Simulation summary

RPBE predicts that BaNi<sub>30</sub>N<sub>6</sub> [Cmmm] (remark: on (001)) has a DFT-RPBE potential of zero charge (pzc) of -1.90 V and an areal double-layer capacitance C<sub>dl</sub> from DFT-RPBE of 10.2 μF/cm².

RPBE gives PdAg<sub>4</sub>Au<sub>7</sub> [P-3m1] (remark: on (0001)) a DFT-RPBE potential of zero charge (pzc) of 0.39 V and an areal double-layer capacitance C<sub>dl</sub> from DFT-RPBE of 12.9 μF/cm².

RPBE gives Ru<sub>2</sub>SnP<sub>2</sub> [I4/mmm] (remark: on (001)) a DFT-RPBE potential of zero charge (pzc) of -0.49 V and an areal double-layer capacitance C<sub>dl</sub> from DFT-RPBE of 16.1 μF/cm².

RPBE predicts that TlBi<sub>2</sub>Te<sub>4</sub> [R-3m] (remark: on (0001)) has a DFT-RPBE potential of zero charge (pzc) of 0.40 V and an areal double-layer capacitance C<sub>dl</sub> from DFT-RPBE of 13.9 μF/cm².

RPBE predicts that Bi<sub>7</sub>Mg<sub>5</sub>Te<sub>16</sub> [R3m] (remark: on (0001)) has a DFT-RPBE potential of zero charge (pzc) of 0.53 V and an areal double-layer capacitance C<sub>dl</sub> from DFT-RPBE of 13.3 μF/cm².

RPBE gives TlAs [P-3m1] (remark: on (0001)) a DFT-RPBE potential of zero charge (pzc) of -0.58 V and an areal double-layer capacitance C<sub>dl</sub> from DFT-RPBE of 10.4 μF/cm².